{"compound": "trigonal Ga2Cu2ScY", "space_group": "P-3m1, No. 164", "system": "at 3 GPa", "method": "hybrid DFT (HSE06)", "mean atomic volume [Å^3/atom]": 17.5}
{"compound": "trigonal In2PAs", "space_group": "P3m1, No. 156", "method": "GFN1-xTB (tight binding)", "mean atomic volume [Å^3/atom]": 27.3}